Calculated properties

K4MgMoN4 (No. 23), gap: HSE06, wavelength: 589, thickness: 500 by PBEsol with independent particles and HSE06's gap => polarization anisotropy of the absorption onset 0.61 eV, absorption coefficient at 589 nm 0.00 per μm, photovoltaic efficiency limit for an absorber thickness of 500 nm 2.5 %, ion-clamped dielectric constant within the independent-particle approximation (IPA) 4.50, Vd 14.1
Zn4SbPI2 (No. 82), gap: G0W0, wavelength: 1550, thickness: 500 by r2SCAN+rVV10 with independent particles and G0W0's gap => polarization anisotropy of the absorption onset 0.21 eV, absorption coefficient at 1550 nm 0.00 per μm, photovoltaic efficiency limit for an absorber thickness of 500 nm 9.0 %, ion-clamped dielectric constant within the independent-particle approximation (IPA) 6.64
BaHfS3 (P63mc), gap: HSE06, wavelength: 589, thickness: 500 by r2SCAN with independent particles and HSE06's gap => polarization anisotropy of the absorption onset 0.63 eV, absorption coefficient at 589 nm 28.31 per μm, photovoltaic efficiency limit for an absorber thickness of 500 nm 25.9 %, ion-clamped dielectric constant within the independent-particle approximation (IPA) 7.18
Cu2UO2Cl4 (No. 87) by r2SCAN+D4 with independent particles and HSE06's gap => polarization anisotropy of the absorption onset 0.29 eV
Ca3SnH2 (No. 63) by an independent-particle absorption spectrum (r2SCAN, shifted to G0W0's gap) => polarization anisotropy of the absorption onset 0.11 eV, photovoltaic efficiency limit for an absorber thickness of 500 nm 15.4 %, absorption coefficient at 1064 nm 0.01 per μm, birefringence Δn at 1064 nm 0.307, refractive index at a wavelength of 1064 nm 3.52, calculated energy of the absorption threshold above the fundamental gap 0.66 eV
PtSc6Cl10 (No. 2), gap: G0W0, wavelength: 589, thickness: 30 by r2SCAN+rVV10 with independent particles and G0W0's gap => polarization anisotropy of the absorption onset 0.07 eV, absorption coefficient at 589 nm 30.09 per μm, photovoltaic efficiency limit for an absorber thickness of 30 nm 18.9 %, ion-clamped dielectric constant within the independent-particle approximation (IPA) 6.74
SbTeI (C2/m) by r2SCAN with independent particles and HSE06's gap => polarization anisotropy of the absorption onset 0.23 eV
LaInO2 (No. 166) by an independent-particle absorption spectrum (r2SCAN, shifted to G0W0's gap) => polarization anisotropy of the absorption onset 0.49 eV, calculated energy of the absorption threshold above the fundamental gap 0.00 eV
Na2HfF6 (No. 162), gap: HSE06, wavelength: 589, thickness: 500 by r2SCAN with independent particles and HSE06's gap => polarization anisotropy of the absorption onset 0.16 eV, absorption coefficient at 589 nm 0.00 per μm, ion-clamped dielectric constant within the independent-particle approximation (IPA) 2.04, Vd 92.0
corundum (Al2O3) by an independent-particle absorption spectrum (r2SCAN, shifted to HSE06's gap) => polarization anisotropy of the absorption onset 0.04 eV, absorption coefficient at 589 nm 0.00 per μm, birefringence Δn at 589 nm 0.010, calculated energy of the absorption threshold above the fundamental gap 0.03 eV; vs experiment: size of the birefringence 0.008 (corundum, ruby and sapphire varieties)
GeS2 (No. 36), gap: HSE06, wavelength: 589, thickness: 500 by r2SCAN with independent particles and HSE06's gap => polarization anisotropy of the absorption onset 0.90 eV, absorption coefficient at 589 nm 0.00 per μm, photovoltaic efficiency limit for an absorber thickness of 500 nm 5.8 %, ion-clamped dielectric constant within the independent-particle approximation (IPA) 5.34
BaSn4Ta4O15 (No. 8), gap: G0W0, wavelength: 285, thickness: 500 by r2SCAN with independent particles and G0W0's gap => polarization anisotropy of the absorption onset 0.08 eV, absorption coefficient at 285 nm 5.92 per μm, ion-clamped dielectric constant within the independent-particle approximation (IPA) 4.61, Vd 21.8
Sr3WN4 (No. 114), gap: own, wavelength: 589, thickness: 500 by r2SCAN with independent particles and r2SCAN's gap => polarization anisotropy of the absorption onset 0.11 eV, absorption coefficient at 589 nm 0.00 per μm, photovoltaic efficiency limit for an absorber thickness of 500 nm 7.6 %, ion-clamped dielectric constant within the independent-particle approximation (IPA) 5.82
KP2N3F2 (No. 30), gap: HSE06, wavelength: 589, thickness: 500 by r2SCAN with independent particles and HSE06's gap => polarization anisotropy of the absorption onset 1.27 eV, absorption coefficient at 589 nm 0.00 per μm, ion-clamped dielectric constant within the independent-particle approximation (IPA) 2.87, Vd 55.7
ZnAl2Se4 (No. 25), gap: HSE06, wavelength: 589, thickness: 500 by r2SCAN with independent particles and HSE06's gap => polarization anisotropy of the absorption onset 0.94 eV, absorption coefficient at 589 nm 0.00 per μm, photovoltaic efficiency limit for an absorber thickness of 500 nm 8.4 %, ion-clamped dielectric constant within the independent-particle approximation (IPA) 5.70
Ba3CaMoO7 (P21/m), gap: G0W0, wavelength: 589, thickness: 500 by r2SCAN with independent particles and G0W0's gap => polarization anisotropy of the absorption onset 0.07 eV, absorption coefficient at 589 nm 0.00 per μm, photovoltaic efficiency limit for an absorber thickness of 500 nm 0.1 %, ion-clamped dielectric constant within the independent-particle approximation (IPA) 4.21, Vd 23.6
Ca5Ti2As6 (Pbam), gap: own, wavelength: 589, thickness: 500 by r2SCAN with independent particles and r2SCAN's gap => polarization anisotropy of the absorption onset 0.03 eV, absorption coefficient at 589 nm 23.21 per μm, photovoltaic efficiency limit for an absorber thickness of 500 nm 28.7 %, ion-clamped dielectric constant within the independent-particle approximation (IPA) 10.60
Ba3LuSb2O9 (Immm), gap: G0W0, wavelength: 285, thickness: 500 by r2SCAN with independent particles and G0W0's gap => polarization anisotropy of the absorption onset 0.55 eV, absorption coefficient at 285 nm 35.39 per μm, ion-clamped dielectric constant within the independent-particle approximation (IPA) 4.20, Vd 21.1
BaSrTh2N4 (No. 187), gap: HSE06, wavelength: 589, thickness: 500 by r2SCAN+rVV10 with independent particles and HSE06's gap => polarization anisotropy of the absorption onset 0.22 eV, absorption coefficient at 589 nm 4.58 per μm, photovoltaic efficiency limit for an absorber thickness of 500 nm 23.2 %, ion-clamped dielectric constant within the independent-particle approximation (IPA) 6.92
Ba3In2O6 (No. 139) by an independent-particle absorption spectrum (r2SCAN, shifted to G0W0's gap) => polarization anisotropy of the absorption onset 0.01 eV, photovoltaic efficiency limit for an absorber thickness of 500 nm 3.0 %, absorption coefficient at 315 nm 7.46 per μm, birefringence Δn at 315 nm 0.058, refractive index at a wavelength of 315 nm 2.06, calculated energy of the absorption threshold above the fundamental gap 0.62 eV
Li3PO2S2 (No. 14), gap: G0W0, wavelength: 237, thickness: 500 by r2SCAN+rVV10 with independent particles and G0W0's gap => polarization anisotropy of the absorption onset 0.30 eV, absorption coefficient at 237 nm 0.00 per μm, photovoltaic efficiency limit for an absorber thickness of 500 nm 0.0 %, ion-clamped dielectric constant within the independent-particle approximation (IPA) 3.37, Vd 45.5
BaTeI (No. 12), gap: HSE06, wavelength: 589, thickness: 500 by r2SCAN with independent particles and HSE06's gap => polarization anisotropy of the absorption onset 1.37 eV, absorption coefficient at 589 nm 47.15 per μm, photovoltaic efficiency limit for an absorber thickness of 500 nm 30.1 %, ion-clamped dielectric constant within the independent-particle approximation (IPA) 7.59
NaAgS (No. 129), gap: G0W0, wavelength: 589, thickness: 500 by r2SCAN with independent particles and G0W0's gap => polarization anisotropy of the absorption onset 0.62 eV, absorption coefficient at 589 nm 4.70 per μm, photovoltaic efficiency limit for an absorber thickness of 500 nm 30.5 %, ion-clamped dielectric constant within the independent-particle approximation (IPA) 5.61
LiGaCl4 (I-4), gap: HSE06, wavelength: 589, thickness: 500 by r2SCAN+rVV10 with independent particles and HSE06's gap => polarization anisotropy of the absorption onset 0.02 eV, absorption coefficient at 589 nm 0.00 per μm, ion-clamped dielectric constant within the independent-particle approximation (IPA) 2.80, Vd 45.5
Na7SbS6 (No. 146), gap: HSE06, wavelength: 480, thickness: 500 by r2SCAN with independent particles and HSE06's gap => polarization anisotropy of the absorption onset 0.27 eV, absorption coefficient at 480 nm 1.31 per μm, photovoltaic efficiency limit for an absorber thickness of 500 nm 17.0 %, ion-clamped dielectric constant within the independent-particle approximation (IPA) 3.81
ZnTe4Cl4 (I-4) by r2SCAN+D4 with independent particles and HSE06's gap => polarization anisotropy of the absorption onset 0.33 eV
chalcopyrite CuAlTe2, gap: HSE06, wavelength: 800, thickness: 500 by r2SCAN with independent particles and HSE06's gap => polarization anisotropy of the absorption onset 0.07 eV, absorption coefficient at 800 nm 0.00 per μm, photovoltaic efficiency limit for an absorber thickness of 500 nm 15.8 %, ion-clamped dielectric constant within the independent-particle approximation (IPA) 7.96
LiTaMoO6 (No. 14), gap: G0W0, wavelength: 285, thickness: 500 by r2SCAN with independent particles and G0W0's gap => polarization anisotropy of the absorption onset 0.13 eV, absorption coefficient at 285 nm 34.87 per μm, ion-clamped dielectric constant within the independent-particle approximation (IPA) 5.77, Vd 15.3
CsNb2HO5 (No. 33), gap: HSE06, wavelength: 589, thickness: 500 by r2SCAN with independent particles and HSE06's gap => polarization anisotropy of the absorption onset 0.08 eV, absorption coefficient at 589 nm 0.00 per μm, ion-clamped dielectric constant within the independent-particle approximation (IPA) 4.43, Vd 16.9
KNa7Be4I16 (No. 6), gap: HSE06, wavelength: 589, thickness: 500 by r2SCAN+rVV10 with independent particles and HSE06's gap => polarization anisotropy of the absorption onset 0.02 eV, absorption coefficient at 589 nm 0.00 per μm, photovoltaic efficiency limit for an absorber thickness of 500 nm 0.0 %, ion-clamped dielectric constant within the independent-particle approximation (IPA) 3.45, Vd 26.6
KCuO (Cmcm) by r2SCAN with independent particles and HSE06's gap => polarization anisotropy of the absorption onset 1.82 eV
Ba2ZnO2Br2 (No. 12), gap: HSE06, wavelength: 589, thickness: 500 by r2SCAN+rVV10 with independent particles and HSE06's gap => polarization anisotropy of the absorption onset 0.46 eV, absorption coefficient at 589 nm 0.00 per μm, ion-clamped dielectric constant within the independent-particle approximation (IPA) 3.55, Vd 35.0